First-principles data

Pt<sub>3</sub>Au [Pmmm], (110) face, thickness t = 4.6 Å | GGA-PBEsol | surface formation energy 1.67 J/m²
BaIn<sub>4</sub>Bi<sub>2</sub> [P4<sub>2</sub>/mnm], (100) face, thickness t = 9.1 Å | GGA-PBEsol | surface formation energy 0.42 J/m²
Hf<sub>3</sub>N<sub>4</sub> [C2/m], (001) face, thickness t = 10.8 Å | GGA-PBEsol | surface formation energy 1.42 J/m²
BaPdCuGa [R3m], (11-20) face, thickness t = 8.7 Å | MACE-MPA-0 (machine-learned potential) | surface formation energy 0.68 J/m²
SrSbS<sub>2</sub>I [P2<sub>1</sub>/m], (110) face, thickness t = 16.8 Å | PET-OMat-S (machine-learned potential) (remark: doubtful: the cells may differ in a second way, such as a distortion that only some of them made, so their differences needn't come from the stated change) | surface formation energy 0.11 J/m²
SrYAgSSe<sub>2</sub> [Cmcm], (110) face, thickness t = 3.9 Å | r²SCAN | surface formation energy 0.72 J/m²
Cd<sub>2</sub>HgSeTe<sub>2</sub> [Cmc2<sub>1</sub>], (010) face, thickness t = 11.7 Å | TM (remark: doubtful: it includes the strain energy of another functional's geometry) | surface formation energy 0.22 J/m²
Cr2Ta2C3 [C2/m], (110) surface, 8.6 Å film | LDA (remark: doubtful: it includes the strain energy of another functional's geometry) | surface formation energy 3.69 J/m²
Pt<sub>3</sub>Pd<sub>2</sub> [I4/mmm], (110) face, thickness t = 7.8 Å | GGA-PBEsol | surface formation energy 2.11 J/m²
CsKAgSb [Ama2], (110) face, thickness t = 7.7 Å | PET-OMat-S (machine-learned potential) | surface formation energy 0.31 J/m²
Ga<sub>2</sub>AlAs<sub>3</sub> [P31m], (10-10) face, thickness t = 12.0 Å | HSE | surface formation energy 0.67 J/m²
ZrTiSi [P4/nmm], (100) face, thickness t = 9.4 Å | GGA-PBEsol | surface formation energy 2.40 J/m²
RbCdInCl<sub>6</sub> [P312], (11-20) face, thickness t = 10.0 Å | HSE | surface formation energy 0.15 J/m²
Ca<sub>3</sub>InN<sub>3</sub> [Cmcm], (001) face, thickness t = 12.5 Å | TM (remark: doubtful: it includes the strain energy of another functional's geometry) | surface formation energy 0.77 J/m²
MgLaNi<sub>2</sub>P<sub>2</sub> [P-3m1], (11-20) face, thickness t = 4.0 Å | LDA (remark: doubtful: it includes the strain energy of another functional's geometry) | surface formation energy 1.23 J/m²
MgYHgTl [F-43m], (110) surface, 7.6 Å film | HSE (remark: doubtful: it includes the strain energy of another functional's geometry) | surface formation energy 0.77 J/m²
W<sub>3</sub>GeSi<sub>5</sub> [I4mm], (110) face, thickness t = 9.1 Å | r²SCAN | surface formation energy 2.28 J/m²
AuCu<sub>4</sub> [I4/mmm], (110) face, thickness t = 3.8 Å | EAM (force field) | surface formation energy 1.45 J/m²; vs measured: Cu0.8Au0.2 (alloy): mean surface energy = 1.16 J/m² (1123 K)
TiNb [P4/nmm], (110) face, thickness t = 9.2 Å | LDA (remark: doubtful: it includes the strain energy of another functional's geometry) | surface formation energy 2.13 J/m²
YFe<sub>4</sub>Si<sub>2</sub> [P4<sub>2</sub>/mnm], (100) face, thickness t = 3.5 Å | HISS (remark: doubtful: it includes the strain energy of another functional's geometry) | surface formation energy 1.85 J/m²
Ni<sub>2</sub>AuCu [P4mm], (110) face, thickness t = 7.7 Å | r²SCAN (remark: doubtful: it includes the strain energy of another functional's geometry) | surface formation energy 1.64 J/m²
Ni<sub>2</sub>AuSn [I4/mmm], (101) face, thickness t = 13.2 Å | r²SCAN | surface formation energy 1.07 J/m²
MgLaNi<sub>2</sub>Ga<sub>2</sub> [P-3m1], (11-20) face, thickness t = 4.2 Å | HSE12s (remark: doubtful: it includes the strain energy of another functional's geometry) | surface formation energy 1.17 J/m²
Ti3MoNi2 [P4/mmm], (110) surface, 6.6 Å film | EAM (force field) | surface formation energy 1.68 J/m²
Li<sub>2</sub>CdTl [F-43m], (110) face, thickness t = 9.5 Å | GGA-PBEsol | surface formation energy 0.72 J/m²
PdAu<sub>2</sub>In [I-4m2], (100) face, thickness t = 4.1 Å | HSE (remark: doubtful: it includes the strain energy of another functional's geometry) | surface formation energy 1.04 J/m²
ZrNiSi [I4/mmm], (001) face, thickness t = 6.5 Å | optB86b-vdW (remark: doubtful: it includes the strain energy of another functional's geometry) | surface formation energy 2.22 J/m²
WSTe [F-43m], (001) face, thickness t = 15.2 Å | r2SCAN+SOC (remark: doubtful: it includes the strain energy of another functional's geometry) | surface formation energy 0.45 J/m²
CaBi<sub>2</sub>O<sub>4</sub> [C2/m], (001) face, thickness t = 12.2 Å | SOGGA (remark: doubtful: it includes the strain energy of another functional's geometry) | surface formation energy 0.26 J/m²
InGaAs<sub>2</sub> [P-4m2], (100) face, thickness t = 14.5 Å | GGA-PBEsol | surface formation energy 0.59 J/m²
Ni4AgAl5 [P4/mmm], (101) surface, 11.3 Å film | GGA-PBEsol | surface formation energy 2.16 J/m²
CoGa<sub>2</sub> [Cmcm], (001) face, thickness t = 6.9 Å | HSE (remark: doubtful: it includes the strain energy of another functional's geometry) | surface formation energy 1.40 J/m²